r2SCAN predicts that CaScSb2 (calcium scandium antimonide) in I4/mmm (+1.2% biaxial strain in the (001) plane) has a calculated energy band gap of 0.0 eV.

SOGGA predicts that V2MoO8 (vanadium molybdenum oxide) in Cmm2 (+1% biaxial strain in the (010) plane) has a calculated energy band gap of 0.8 eV.

vdW-DF-cx gives V2PdSi2 in P4/mbm a calculated energy band gap of 0.0 eV.

HSE06+D3 predicts that C7H6FN3O4S2 in P1 (+1.2% biaxial strain in the (001) plane) has a calculated energy band gap of 4.7 eV.

HSE06 gives CuGe2P3 in Cc a calculated energy band gap of 0.7 eV. Measurements on CuGe2P3 (phase not stated) find a band gap of 0.9 eV (298 K).

r²SCAN+D3(BJ) gives C10H6Br2AgI4N2 in P-1 (at 1 GPa) a calculated energy band gap of 0.0 eV.

r²SCAN+D3(BJ) predicts that SrAg2Te2 in P-3m1 has a calculated energy band gap of 1.4 eV.

HSE06 gives Sn4SO7 in R3 a calculated energy band gap of 1.5 eV.

r2SCAN predicts that PtCuAl6 intermetallic in P4/mmm (at 12 GPa) has a calculated energy band gap of 0.0 eV.

HSE06 gives La2C2As4ClF in Pm (at 2 GPa) (remark: doubtful: the cell's symmetry or starting geometry may have kept it from a lower structure) a calculated energy band gap of 0.0 eV.

HSE06 gives MgHgGe2P4 in I-4 a calculated energy band gap of 1.8 eV.

HSE06 gives Fr3CuAg2As2 (francium copper silver arsenide) in C2/m a calculated energy band gap of 1.8 eV.

r2SCAN predicts that Cu3AsSeS3 in Ama2 has a calculated energy band gap of 0.0 eV.

HSE06 predicts that LuAgS2 (lutetium silver sulfide) in I4_1md has a calculated energy band gap of 1.9 eV.

DD-RSH-CAM predicts that 27H-SiC in P3m1 has a calculated energy band gap of 3.1 eV. Experimentally, SiC (hexagonal, P63mc) has a band gap of 3.0 eV (293 K).

r2SCAN gives trizinc diantimonide in R-3c a calculated energy band gap of 0.0 eV.

r²SCAN+rVV10 gives RuOCl2 in Immm (at 4 GPa) a calculated energy band gap of 0.0 eV.

evGW0@r²SCAN gives La3NbO7 (lanthanum niobium oxide) in Pnma (-2.4% biaxial strain in the (100) plane) a calculated energy band gap of 4.9 eV. When unstrained La3NbO7 (phase not stated) is measured, the band gap is 3.9 eV (powder).

r2SCAN predicts that Bi2SbS4 in Imma (-2% uniaxial strain along [100]) has a calculated energy band gap of 0.0 eV.

HSE06+D3 predicts that C8H7BrS2 in P-1 has a calculated energy band gap of 2.2 eV.

HSE06 gives Zr4W intermetallic in I4/m a calculated energy band gap of 0.0 eV.

HISS predicts that Y5NiSe4 (yttrium nickel selenide) in I4/m (+2.4% biaxial strain in the (001) plane, other dimensions held) has a calculated energy band gap of 0.0 eV.

HSE06 gives Pd3Zn2In intermetallic in P4/mmm a calculated energy band gap of 0.0 eV.

PBEsol predicts that NaCuCoTeSe in P3m1 has a calculated energy band gap of 0.0 eV.

PBEsol predicts that Hf2N2Se in P6_3/mmc (+0.8% biaxial strain in the (0001) plane) has a calculated energy band gap of 0.6 eV.

r2SCAN predicts that Mg2SnCdSe4 (magnesium tin cadmium selenide) in C2/m (+0.75% biaxial strain in the (010) plane) has a calculated energy band gap of 0.5 eV.

DD-RSH-CAM predicts that CH3F in P21/c has a calculated energy band gap of 13.3 eV.

mTASK gives ICl3 in P-1 (at 1.5 GPa) a calculated energy band gap of 2.7 eV.

HISS gives ordered Sr0.25Ca0.75Ag in P3m1 a calculated energy band gap of 0.0 eV.

HSE06 gives Fe2Pt3Pd2 in C2/m (spins up-up-down) a calculated energy band gap of 0.0 eV.

vdW-DF-C09 predicts that SbGaSeTe2 in R3m (at 4 GPa) has a calculated energy band gap of 0.0 eV.

HSE06 predicts that Zn3Ga3Si2TaO14 in P321 has a calculated energy band gap of 4.4 eV.